First-principles data

gaseous Ga(OH)3⁻, doublet, anion of: trihydroxogallium | ωB97X-D3(BJ) | Hirshfeld charge on the Ga atom: 0.18 e | Hirshfeld charge on each hydroxo ligand: -0.39 e | Hirshfeld spin population on the Ga atom: 0.75 | Hirshfeld spin population on each hydroxo ligand: 0.08